{"formula": "Ag1 S2 Sc1", "sg": "P3m1", "xc": "HLE17", "hole mass (harmonic mean over directions) [m_e]": 0.566}
{"formula": "Al2 La1 O6 Y1", "sg": "R3̄", "xc": "LDA", "hole mass (harmonic mean over directions) [m_e]": 1.491}
{"formula": "BeMgGeTe4", "sg": "I-4", "xc": "PBEsol", "hole mass (harmonic mean over directions) [m_e]": 0.254, "shear modulus (Hill average) [GPa]": 16.97, "Young's modulus (Hill average) [GPa]": 43.49, "elastic constant C11 [GPa]": 45.96, "elastic constant C12 [GPa]": 21.23}
{"formula": "As2 Cd1 Cs2 Mg1", "sg": "P4̄m2", "xc": "PBEsol", "hole mass (harmonic mean over directions) [m_e]": 0.482, "shear modulus (Hill average) [GPa]": 15.45, "Young's modulus (Hill average) [GPa]": 37.27, "elastic constant C11 [GPa]": 57.79, "elastic constant C12 [GPa]": 7.66}